Computed values

Sr₂HfSnO₆ (No. 87) by r²SCAN → m_e* 0.39 m0